Calculated properties

LaNiN in P42/mmc was studied in N12-SX, where its density of states within about 0.4 eV of the Fermi level equals 0.185 states/eV per atom.
PtAg3 in #221 was studied in sX-LDA, where its density of states within about 0.4 eV of the Fermi level equals 0.201 states/eV per atom.
Zr3N2 in #71 was studied in r2SCAN meta-GGA, where its density of states within about 0.4 eV of the Fermi level equals 0.412 states/eV per atom, its shear modulus (Hill average) equals 112.8 GPa, its Young's modulus (Hill average) equals 283.0 GPa, its Poisson's ratio (Hill average) equals 0.255, its longitudinal speed of sound in a polycrystal equals 7.082 km/s and its transverse speed of sound in a polycrystal equals 4.061 km/s.
WTi2Si2C5 in #160 was studied in HSE12s, where its density of states within about 0.4 eV of the Fermi level equals 0.224 states/eV per atom.